DFT results

[r2SCAN+rVV10] Cs2CaCl4 (I4/mmm): average volume of cesium atoms by Bader partitioning = 39.4 Å3, average volume of calcium atoms by Bader partitioning = 12.5 Å3, average volume of chlorine atoms by Bader partitioning = 35.4 Å3
[r²SCAN] KCu(CO3)2 (R-3): average volume of potassium atoms by Bader partitioning = 19.6 Å3, average volume of copper atoms by Bader partitioning = 7.8 Å3, average volume of carbon atoms by Bader partitioning = 3.2 Å3, average volume of oxygen atoms by Bader partitioning = 14.1 Å3
[r²SCAN] Na6UO6 (R-3): average volume of sodium atoms by Bader partitioning = 8.8 Å3, average volume of uranium atoms by Bader partitioning = 14.4 Å3, average volume of oxygen atoms by Bader partitioning = 18.3 Å3
[r2SCAN+rVV10] C7H6ClNO4S (P-1): average volume of carbon atoms by Bader partitioning = 10.3 Å3, average volume of hydrogen atoms by Bader partitioning = 5.5 Å3, average volume of oxygen atoms by Bader partitioning = 16.6 Å3, average volume of nitrogen atoms by Bader partitioning = 6.9 Å3, average volume of sulfur atoms by Bader partitioning = 6.9 Å3, average volume of chlorine atoms by Bader partitioning = 27.6 Å3
[r²SCAN] RhNb3S6 (P6_322): average volume of rhodium atoms by Bader partitioning = 14.2 Å3, average volume of niobium atoms by Bader partitioning = 13.1 Å3, average volume of sulfur atoms by Bader partitioning = 20.2 Å3
[r²SCAN] SrRu2Ga3 (Cmcm): average volume of strontium atoms by Bader partitioning = 19.6 Å3, average volume of ruthenium atoms by Bader partitioning = 20.7 Å3, average volume of gallium atoms by Bader partitioning = 17.3 Å3
[r²SCAN] Sr6MgAg (I4/mmm): average volume of strontium atoms by Bader partitioning = 41.3 Å3, average volume of magnesium atoms by Bader partitioning = 56.1 Å3, average volume of silver atoms by Bader partitioning = 51.5 Å3
[r²SCAN] Cd3In (Pm-3m): average volume of cadmium atoms by Bader partitioning = 22.3 Å3, average volume of indium atoms by Bader partitioning = 24.1 Å3